Computed values

* a-InGaZnO4, O atom (neighbours Ga at 1.85 Å (which has 4 O), Zn at 1.89 Å (3 O), Zn at 1.97 Å (4 O); 2.65 Å from the defect) at interstitial H (charge 0; as H on metal; nearest metals Zn at 1.7 Å, Zn at 1.7 Å, Ga at 3.1 Å, Ga at 3.2 Å and Zn at 3.4 Å): r²SCAN (remark: a learned potential made the glass; the structure isn't a minimum in HSE06; this form is never the stable one in HSE06) s-orbital spin population in the atom's PAW sphere 0.001 electrons, p-orbital spin population in the atom's PAW sphere 0.078 electrons
* amorphous 1:2:1 indium-gallium-zinc oxide, O atom (neighbours Ga at 1.89 Å (which has 4 O), Zn at 2.06 Å (4 O), In at 2.13 Å (6 O), Zn at 2.28 Å (5 O); 2.31 Å from the defect) at interstitial H (charge 0; as H on metal; nearest metals Zn at 1.7 Å, Ga at 2.3 Å, Ga at 2.6 Å, Ga at 2.9 Å and Ga at 3.0 Å): HSE06 on r2SCAN geometries (remark: a learned potential made the glass; this form is never the stable one in HSE06) s-orbital spin population in the atom's PAW sphere 0.007 electrons, p-orbital spin population in the atom's PAW sphere 0.091 electrons